DFT results

Zr3Nb3N4 [R32], on the lattice of Zr3Mo3N4 by PBEsol -> basal-plane resistivity due to electron-phonon scattering at 300 K 59.21 uOhm cm, ρc (phonon-limited, 300 K) 83.86 uOhm cm, electron-phonon coupling parameter 0.528, electronic mean free path ℓ at 300 K 2.854 nm
SnGeSi4 [Imm2], external pressure of 1 GPa by M05-2X -> calculated bandgap energy 2.63 eV
V5Mo3 [Pmm2] by PET-OMat-S (machine-learned potential) -> E_f -0.08 eV atom⁻¹
HfTi2C3 [P3m1] by PBEsol (remark: doubtful: the gap is so narrow that the bands may be inverted) -> directional harmonic mean hole mass ⟨1/mh*⟩⁻¹ 0.868 mₑ
Hf2Zr2CN3 [Pmm2] by PET-OMat-S (machine-learned potential) -> compression modulus 239 GPa
Cd7S2Se3Te2 [R3m] by r2SCAN -> cell parameter a 4.369 Å, lattice constant c 75.05 Å, volumetric mass density 5.394 g/cc, average nearest-neighbor distance ⟨dNN⟩ 2.635 Å
Pb4CdSe2Te3 [R3m] by HSE06 -> E_f -0.50 eV atom⁻¹
CaSnSe2 [R-3m] by WC -> calculated bandgap energy 0.82 eV
NbV3W2 [P3m1] by PET-MAD-S 1.6 (machine-learned potential) -> cell volume per atom 15.2 Å³ per atom
ReB3 [R-3m] by r2SCAN -> cell parameter a 5.167 Å, lattice constant c 9.396 Å, volumetric mass density 10.03 g/cc, average nearest-neighbor distance ⟨dNN⟩ 1.832 Å
BaGa4Al3 [P4/mmm] by PET-OMat-S (machine-learned potential) (remark: without LO-TO splitting) -> top zone-centre optical mode 304 cm⁻¹
TaW2MoP4 [Amm2] by PET-MAD-S 1.6 (machine-learned potential) -> GH 123.7 GPa, Young's modulus E in the Hill approximation 310.7 GPa, Poisson's ratio (Hill) 0.256, polycrystalline longitudinal sound velocity 5.914 km/s, speed of sound (shear waves, polycrystal) 3.388 km/s, Debye temperature from elastic constants 456.4 K
Ga7PAs4Sb2 [R3m] by r2SCAN -> min. optical phonon freq. at Γ (imag. as negative) 32.08 cm⁻¹, mean phonon thermal conductivity κph at a temperature of 300 K 20.91 W m-1 K-1, phonon thermal conductivity κph in the plane normal to c at 300 K 23.91 W m-1 K-1, κph ∥ c at 300 K 14.90 W m-1 K-1, average lattice thermal conductivity of the isotopically pure crystal at 300 K 21.37 W m-1 K-1
AgSn2 [Fm-3m], +0.8% isotropic strain within the (111) plane by WC (remark: doubtful) -> average DOS within approximately ±0.2 eV of the Fermi level 0.531 states/eV per atom, average Fermi velocity 10.13 10⁵ m/s
ordered Mg0.5Zn0.5S [P-4m2], +1% isotropic strain within the (001) plane by PBEsol -> εs 7.9
ordered In2S1.5Se0.5Te [R3m] by vdW-DF3-opt2 -> average DOS within approximately ±0.2 eV of the Fermi level 0.182 states/eV per atom
HfZrPtTe4S2 [Cm] by r2SCAN+rVV10 -> cell volume per atom 27.5 Å³ per atom
AgZrPd2 [P4/mmm] by SevenNet-l3i5 (machine-learned potential) -> E_f -0.50 eV atom⁻¹
YLuVAsO8 [I-4m2] by LDA+U -> cell volume per atom 12.6 Å³ per atom
Li2CdSnTe3Se [Cm] by HSE06 -> E_f -0.73 eV atom⁻¹
Sr2ZnO2I2 [C2/m] by r2SCAN -> E_f -2.27 eV atom⁻¹
SnPb2SiO8 [C2/m] by PET-OMAD-S (machine-learned potential) (remark: without LO-TO splitting) -> top zone-centre optical mode 711 cm⁻¹
Al5AsSb4 [I-4], at 1.5 GPa by r2SCAN -> dilatation ΔV/V -2.372 %
Cs4RbCuO2Te [P4/mmm], +1.12% shear strain between [110] and [001] by HSE06 (remark: without LO-TO splitting) -> top zone-centre optical mode 603 cm⁻¹